Within DFT-HSE06, orthorhombic VTaFe$_2$O$_8$ (Amm2, No. 38) (remark: doubtful: it includes the strain energy of another functional's geometry) is found to have an energy of mixing from FeVO4 and FeTaO4 in the Cmcm structure of 8.177 meV/atom.